Calculated properties

DFT-r2SCAN predicts that an extra Co atom in organosilicate glass (SiCOH) with CH2 as a quarter of its bridges (mean over cells' lowest sites) (remark: not checked against measurements; the glass is a bond-switching model) has a (2+/+) defect level above the top of the valence band of 0.70 eV, a (+/0) defect level above the top of the valence band of 2.86 eV and a (0/-) defect level above the top of the valence band of 3.92 eV.
r2SCAN with HSE06 band edges + a hydrogenic model with r2SCAN's band mass predicts that Be on Al's site in Ga3AlP4 [P-43m] (an ordered alloy) (remark: this method missed its lab check) has a (0/-) defect level above the top of the valence band of 0.08 eV and a (0/-) defect level below the bottom of the conduction band of 2.21 eV.
DD-PBE0 on r2SCAN geometries predicts that silver interstitial in amorphous Al3O3N (averaged over the lowest-energy site in each cell) (remark: not checked against measurements; a learned potential made the glass; charge or spin leaves the guest in some cells) has a (2+/+) defect level above the top of the valence band of 1.60 eV.
r2SCAN with HSE06 band edges predicts that Ru on Dy's site in C-type Dy2O3 (on the 8a site with 6 O neighbours at a mean 2.28 Å) (remark: less sure for a partly filled d or f shell; the host's gap may be too narrow) has a (-/3-) defect level above the top of the valence band of 5.14 eV and a (-/3-) defect level below the bottom of the conduction band of 0.31 eV.
HISS gives Zn on Y's site in cubic Y2O3 [Ia-3] (on the Y site with 6 O neighbours at a mean 2.28 Å, net spin 2 μB at charge +1 and 1 μB at charge 0) (remark: the same atoms are lower as another defect; this method missed its lab check) a (+/0) defect level above the top of the valence band of 1.39 eV and a (+/0) defect level below the bottom of the conduction band of 5.03 eV.
HSE06 on r2SCAN geometries predicts that an extra Ag atom in H-free amorphous silicon oxycarbide with 9% C (averaged over the lowest-energy site in each cell) (remark: not checked against measurements; the glass is a bond-switching model) has a (+/-) defect level above the top of the valence band of 3.76 eV.
DFT-r2SCAN gives S on Si's site next to Se on Si's site in diamond cubic Si [Fd-3m] (in its lowest form at each charge) a (2+/+) defect level above the top of the valence band of 0.43 eV, a pressure coefficient of the (+2/+1) transition level relative to the valence band maximum of -9 meV/GPa and a ∂(E_CBM − ε(+2/+1))/∂P of -9 meV/GPa.
DD-r2SCAN gives nitrogen incorporated on the oxygen sublattice (N_O) in A-type La2O3 (spin-polarized, total moment 0 μB at charge state +7 and 1 μB at charge state +6, not the lowest-energy structure but a metastable one at charge state +6) (remark: it has rearranged away from the named sites; one charge is never the lowest (negative U); an unsure charge correction) a (7+/6+) defect level above the top of the valence band of 4.09 eV and a (7+/6+) defect level below the bottom of the conduction band of 1.94 eV.